Formula; Space group; Theory; Mixing energy relative to Ba2PdS and Ba2PdTe in the Imma structure [meV/atom]
Ba8 Pd4 S3 Te1; C2/m, no. 12; HSE06; 15.58